Computed values

Calculations on BaCu2SnTe2Se2 (space group P3_121, #152) with r2SCAN+rVV10 yield a net magnetic moment μ of 0.00 Bohr magnetons per atom.